Computed values

formula & system & method & remark & result \\
\hline
NiWO4 (120)/cubic HfO2 (110) interface & - & r2SCAN+rVV10 & - & work of separation 1.81 J/m²; shortest distance across 1.91 Å; interface dipole 1.49 eV \\
In in place of Si at the interface of C54-TiSi2(311) on Si(111) & 1.3×10¹⁴ per cm² & r2SCAN meta-GGA & the contact is strongly strained; the reference site may not be converged; an idealized interface; this method failed its lab check & segregation energy (from the interior of Si) -1.37 eV; segregation energy (from the interior of C54-TiSi2) -1.18 eV; partition energy (inside C54-TiSi2 less inside Si) -0.19 eV \\
Hf5Te4 (110)/LaSF (001) interface & - & r2SCAN+rVV10 & - & shortest distance across 2.54 Å; interface dipole -0.89 eV \\
Ti3AlC2 (0001)/Li2Se (111) interface & - & r2SCAN+rVV10 & this method failed a lab check: work of separation & work of separation 0.86 J/m² \\
Hf2Si–Si (100) interface, with interfacial Mo & - & r2SCAN meta-GGA & - & interface energy 0.99 J/m² \\
P63/mmc BN(0001) on Pmc21 ScAlN2(010) [wurtzite (10-10)] & - & r2SCAN+rVV10 with HSE06 band edges & - & valence offset (film less substrate) -1.86 eV; conduction offset (film less substrate) -0.56 eV \\
tetragonal BaTiO3 (100)/PtGeSe (100) interface & - & r2SCAN+rVV10 & - & shortest distance across 1.80 Å \\
Ag (111)/Al-terminated V2AlC (0001) & - & r2SCAN+rVV10 & - & work of separation 2.48 J/m²; work of adhesion (at most twice the metal's surface energy) 2.48 J/m²; contact angle 3 degrees; spacing 2.29 Å \\